Simulation summary

B3LYP-D4/C-PCM with no outer waters gives [Mg(NH$_{2}$OH)(H$_{2}$O)$_{5}$]²⁺ dissolved in water (octahedral, singlet, ligand bound by 1 O on N, protonated at amine N; ligand, in any protonation state: hydroxylamine) a bond length from Mg to the ligand's O on N of 2.021 Å, a shortest Mg–O(aqua) bond length of 2.090 angstrom and a length of the longest magnesium–water bond of 2.114 angstrom.